DFT results

Calculations on Ti2HfC3 in I4/mmm with PET-OMAD-S (machine-learned potential) (remark: without LO-TO splitting) yield a highest optical phonon frequency at Γ of 681 cm⁻¹.
Calculations on CaAlSiH in P3m1 ((0001) plane strained biaxially by -2%) with PBEsol yield an atomic volume of 16.4 Å³ per atom.
Calculations on ZrWN in P3m1 (using the ZrWC cell parameters) with r2SCAN yield a phonon-induced electrical resistivity parallel to the basal plane at room temperature of 40.06 μΩ-cm, a phonon contribution to the c-axis resistivity at room temperature of 27.01 μΩ-cm, a dimensionless electron–phonon coupling λel-ph of 0.852 and an electron mean free path at room temperature of 3.584 nm.
With PBEsol, we obtain for CdHgSe2 in P3m1 a bulk modulus B of 52 GPa.